Calculated properties

formula  symmetry  functional  distance to the next valence band [eV]
rhombohedral Rh3PdNa3S8  R-3m  r2SCAN  0.07
monoclinic Al2Ag2Te3Se  C2  r2SCAN+rVV10  0.14
C16H16N2  P21/c  r2SCAN+rVV10  0.00
monoclinic SnBa2Te2Se2  P2_1/m  r2SCAN+rVV10  0.44
monoclinic C5H12F5N2P  Cc  r2SCAN+rVV10  0.00
rhombohedral Cs4GeCl6  R-3c  r2SCAN+rVV10  0.00
monoclinic Tm2NdLi3Se6  C2/m  r2SCAN  0.03
monoclinic Ba2GeTe3  C2/c  r2SCAN+rVV10  0.00
trigonal Ga2InAgBr8  P-3  r2SCAN+rVV10  0.00
trigonal Be2MgN2  P-3m1  r2SCAN  0.00
monoclinic sodium octafluorotantalate (Na3TaF8)  C2/c  r2SCAN  0.00
monoclinic Hg3CsBr7  C2/m  r2SCAN+rVV10  0.04